{"formula": "Ag4CdSi2S7", "sg": "Cc", "xc": "the study of doping limits (r2SCAN, against HSE06's band edges)", "CBM energy minus n-type Fermi-level pinning energy [eV]": 1.343, "p-type pinning energy relative to the VBM [eV]": 0.33}
{"formula": "LiBSe2", "sg": "I-42d", "xc": "the study of doping limits (r2SCAN, against HSE06's band edges)", "CBM energy minus n-type Fermi-level pinning energy [eV]": 1.63}
{"formula": "ZnGaPS", "sg": "R3m", "xc": "the study of doping limits (r2SCAN+rVV10, against HSE06's band edges)", "CBM energy minus n-type Fermi-level pinning energy [eV]": 0.72, "higher of the two doping limits, each measured into the gap from its band edge [eV]": 0.72}
{"formula": "Cd3TeSe2", "sg": "Cc", "xc": "the study of doping limits (r2SCAN+rVV10, against HSE06's band edges)", "CBM energy minus n-type Fermi-level pinning energy [eV]": -0.68, "p-type pinning energy relative to the VBM [eV]": -0.09, "lower of the n-type and p-type doping limits [eV]": -0.68}
{"formula": "chalcopyrite BeSnAs2", "sg": "I-42d", "xc": "the study of doping limits (r2SCAN+rVV10, against HSE06's band edges)", "CBM energy minus n-type Fermi-level pinning energy [eV]": 0.11, "p-type pinning energy relative to the VBM [eV]": -0.40}
{"formula": "zinc silicate (Zn2SiO4)", "sg": "Pbca", "xc": "the study of doping limits (r2SCAN, against HSE06's band edges)", "CBM energy minus n-type Fermi-level pinning energy [eV]": -0.31, "p-type pinning energy relative to the VBM [eV]": 1.19}
{"formula": "Be2SnGeP4", "sg": "I-4", "xc": "the study of doping limits (r2SCAN+rVV10, against HSE06's band edges)", "CBM energy minus n-type Fermi-level pinning energy [eV]": 0.11, "p-type pinning energy relative to the VBM [eV]": -0.13}
{"formula": "beta-gallium oxyhydroxide", "xc": "the study of doping limits (r2SCAN, against HSE06's band edges)", "CBM energy minus n-type Fermi-level pinning energy [eV]": 1.32}
{"formula": "Sr3Ga2N4", "sg": "Pnna", "xc": "the study of doping limits (r2SCAN, against HSE06's band edges)", "CBM energy minus n-type Fermi-level pinning energy [eV]": -0.01, "p-type pinning energy relative to the VBM [eV]": 1.00}
{"formula": "zinc-blende InAs", "sg": "F-43m", "xc": "the study of doping limits (r2SCAN+rVV10, against HSE06's band edges)", "CBM energy minus n-type Fermi-level pinning energy [eV]": -1.23, "p-type pinning energy relative to the VBM [eV]": -0.75, "lower of the n-type and p-type doping limits [eV]": -1.23}
{"formula": "Ca2HfO4", "sg": "Pbam", "xc": "the study of doping limits (r2SCAN, against HSE06's band edges)", "CBM energy minus n-type Fermi-level pinning energy [eV]": 0.25, "p-type pinning energy relative to the VBM [eV]": 1.47}
{"formula": "FeSi-type RuGe", "xc": "the study of doping limits (r2SCAN, against HSE06's band edges)", "CBM energy minus n-type Fermi-level pinning energy [eV]": 0.01, "p-type pinning energy relative to the VBM [eV]": -1.24}
{"formula": "Sn2Sb2Se5", "sg": "P-3m1", "xc": "the study of doping limits (r2SCAN+rVV10, against HSE06's band edges)", "CBM energy minus n-type Fermi-level pinning energy [eV]": 0.31, "p-type pinning energy relative to the VBM [eV]": -0.01, "lower of the n-type and p-type doping limits [eV]": -0.01}
{"formula": "Na2ZnGeO4", "sg": "Pc", "xc": "the study of doping limits (r2SCAN, against HSE06's band edges)", "CBM energy minus n-type Fermi-level pinning energy [eV]": -0.185, "p-type pinning energy relative to the VBM [eV]": 1.56}
{"formula": "α-PbO", "sg": "P4/nmm", "xc": "the study of doping limits (r2SCAN+rVV10, against HSE06's band edges)", "CBM energy minus n-type Fermi-level pinning energy [eV]": -0.58, "p-type pinning energy relative to the VBM [eV]": 0.03}
{"formula": "lead metaniobate (PbNb2O6)", "sg": "Pnma", "xc": "the study of doping limits (r2SCAN, against HSE06's band edges)", "CBM energy minus n-type Fermi-level pinning energy [eV]": 0.25, "p-type pinning energy relative to the VBM [eV]": 1.15}
{"formula": "CsSmZnTe3", "sg": "Cmcm", "xc": "the study of doping limits (r2SCAN, against HSE06's band edges)", "CBM energy minus n-type Fermi-level pinning energy [eV]": 0.30, "p-type pinning energy relative to the VBM [eV]": -0.45}
{"formula": "BiCuTe2", "sg": "Pnma", "xc": "the study of doping limits (r2SCAN+rVV10, against HSE06's band edges)", "CBM energy minus n-type Fermi-level pinning energy [eV]": 0.25, "p-type pinning energy relative to the VBM [eV]": -0.19}
{"formula": "Zn2Sn2As3P", "sg": "C2", "xc": "the study of doping limits (r2SCAN+rVV10, against HSE06's band edges)", "CBM energy minus n-type Fermi-level pinning energy [eV]": -0.10, "p-type pinning energy relative to the VBM [eV]": -0.16, "higher of the two doping limits, each measured into the gap from its band edge [eV]": -0.10}
{"formula": "Sc2GeO5", "sg": "C2/c", "xc": "the study of doping limits (r2SCAN, against HSE06's band edges)", "CBM energy minus n-type Fermi-level pinning energy [eV]": 1.38, "p-type pinning energy relative to the VBM [eV]": 1.60}
{"formula": "zincblende magnesium telluride", "xc": "the study of doping limits (r2SCAN, against HSE06's band edges)", "CBM energy minus n-type Fermi-level pinning energy [eV]": -0.12, "p-type pinning energy relative to the VBM [eV]": 0.26, "higher of the two doping limits, each measured into the gap from its band edge [eV]": 0.26}
{"formula": "CuPt-type In0.5Ga0.5P", "xc": "the study of doping limits (r2SCAN, against HSE06's band edges)", "CBM energy minus n-type Fermi-level pinning energy [eV]": -0.52, "p-type pinning energy relative to the VBM [eV]": -0.48, "higher of the two doping limits, each measured into the gap from its band edge [eV]": -0.48}
{"formula": "cadmium pyroantimonate (Cd2Sb2O7)", "sg": "Fd-3m", "xc": "the study of doping limits (r2SCAN, against HSE06's band edges)", "CBM energy minus n-type Fermi-level pinning energy [eV]": -1.58, "p-type pinning energy relative to the VBM [eV]": 1.00}
{"formula": "Cu2Al2Te3Se", "sg": "C2", "xc": "the study of doping limits (r2SCAN, against HSE06's band edges)", "CBM energy minus n-type Fermi-level pinning energy [eV]": 1.11, "p-type pinning energy relative to the VBM [eV]": -0.22, "higher of the two doping limits, each measured into the gap from its band edge [eV]": 1.11}
{"formula": "BiInSe3", "sg": "Cmc21", "xc": "the study of doping limits (r2SCAN+rVV10, against HSE06's band edges)", "CBM energy minus n-type Fermi-level pinning energy [eV]": 0.06}
{"formula": "Dy3NSe3", "sg": "Pnma", "xc": "the study of doping limits (r2SCAN, against HSE06's band edges)", "CBM energy minus n-type Fermi-level pinning energy [eV]": -0.79, "p-type pinning energy relative to the VBM [eV]": 0.67, "lower of the n-type and p-type doping limits [eV]": -0.79}
{"formula": "BaAl2Se4", "sg": "Cccm", "xc": "the study of doping limits (r2SCAN+rVV10, against HSE06's band edges)", "CBM energy minus n-type Fermi-level pinning energy [eV]": 0.56, "p-type pinning energy relative to the VBM [eV]": 0.22, "higher of the two doping limits, each measured into the gap from its band edge [eV]": 0.56}
{"formula": "CuMg2GaS4", "sg": "I-42m", "xc": "the study of doping limits (r2SCAN+rVV10, against HSE06's band edges)", "CBM energy minus n-type Fermi-level pinning energy [eV]": 0.93, "p-type pinning energy relative to the VBM [eV]": 0.77}
{"formula": "dysprosium(III) selenide (Dy2Se3)", "sg": "Pnma", "xc": "the study of doping limits (r2SCAN, against HSE06's band edges)", "CBM energy minus n-type Fermi-level pinning energy [eV]": -1.22, "p-type pinning energy relative to the VBM [eV]": -0.15, "higher of the two doping limits, each measured into the gap from its band edge [eV]": -0.15}
{"formula": "MgS", "sg": "F-43m", "xc": "the study of doping limits (r2SCAN, against HSE06's band edges)", "CBM energy minus n-type Fermi-level pinning energy [eV]": -0.60, "p-type pinning energy relative to the VBM [eV]": 0.51, "higher of the two doping limits, each measured into the gap from its band edge [eV]": 0.51}
{"formula": "Ba4GaSbO8", "sg": "Cmmm", "xc": "the study of doping limits (r2SCAN, against HSE06's band edges)", "CBM energy minus n-type Fermi-level pinning energy [eV]": 0.92, "p-type pinning energy relative to the VBM [eV]": 1.51}
{"formula": "orthorhombic cadmium diphosphide", "xc": "the study of doping limits (r2SCAN, against HSE06's band edges)", "CBM energy minus n-type Fermi-level pinning energy [eV]": -0.05, "p-type pinning energy relative to the VBM [eV]": -0.34}